DFT results

Ga₃Al₂PSb₄ (112̄0) surface (R3m), 6.4 Å thick by PBEsol => calculated band gap 0.00 eV
Sr₂RhZn (112̄0) surface (R3m), 6.5 Å thick by HSE06 => calculated band gap 0.00 eV